{"compound": "aqueous conversion of [Cu(C6H5O7)(OH)(H2O)]²⁻ (distorted square pyramidal, doublet, ligand bound by 1 alcohol OH and 2 carboxyl O, protonated at coordinated alcohol O) to [Cu(C6H5O7)(OH)(H2O)2]²⁻ (square pyramidal, doublet, ligand bound by 1 alcohol OH and 1 carboxyl O, protonated at coordinated alcohol O)", "system": "balanced by liquid water; ligand, in any protonation state: citrate", "method": "PBE0-D3(BJ)/SMD//B3LYP-D4 with no outer waters", "remark": "not checked against measurements", "standard Gibbs energy change at 25 °C [kJ/mol]": 13.7}